YbRh6P4 (space group P-6) | r2SCAN | states at the Fermi level per eV per atom of its element (Yb 5d) 0.22 | states at the Fermi level per eV per atom of its element (Yb 4f) 3.91 | states at the Fermi level per eV per atom of its element (Rh 4d) 0.56 | states at the Fermi level per eV per atom of its element (P 3p) 0.23
CaY2MgAu4 (space group R-3m) | r2SCAN | states at the Fermi level per eV per atom of its element (Ca 3d) 0.34 | states at the Fermi level per eV per atom of its element (Y 4d) 0.83 | states at the Fermi level per eV per atom of its element (Au 5d) 0.065
C<sub>5</sub>H<sub>10</sub>N<sub>2</sub>O<sub>7</sub>P<sub>2</sub> (space group No. 2) | r2SCAN+rVV10 | electrons per atom (filled shells, C 2p) 2.8 | band centre from the valence band top (filled shells, C 2p) -5.15 eV | electrons per atom (filled shells, H 1s) 0.5 | band centre from the valence band top (filled shells, H 1s) -6.85 eV | electrons per atom (filled shells, P 3p) 1.4 | band centre from the valence band top (filled shells, P 3p) -5.72 eV
PrSbO4 (space group P21/c) | HSE06 (remark: 4f levels left out) | theoretical least direct gap 4.12 eV | theoretical band gap with spin-orbit coupling 4.08 eV | theoretical least direct gap with spin-orbit coupling 4.11 eV
dichromium boride (Cr<sub>2</sub>B) (space group No. 140) | r2SCAN | mean Bader basin volume (Cr) 9.5 Å³ | mean Bader basin volume (B) 8.7 Å³
RhPd4Pt4 (space group I4/mmm) | r2SCAN | mean spins with what they induce (Rh) 1.08 μB | mean spins with what they induce (Pd) 0.44 μB | mean spins with what they induce (Pt) 0.46 μB
KGaOS (space group Pmc21) | r2SCAN shifted to the HSE06 gap | onset of direct absorption at 1 per μm 3.97 eV | theoretical onset above band gap 0.24 eV | onset of direct absorption at 10 per μm 4.64 eV | direct absorption at 589 nm 0.00 per μm | efficiency of an ideal solar cell 0.5 μm thick by direct absorption 0.0 %
Cs<sub>4</sub>RuO<sub>4</sub> (space group No. 12) | r2SCAN+rVV10 | electron density of states mass 9.9 m_e | effective density of conduction states at 300 K 7.8e+20 per cm³ | distance to the next conduction band of its spin 0.64 eV | hole mass 18 m_e | hole density of states mass 12 m_e | effective density of valence states at 300 K 1e+21 per cm³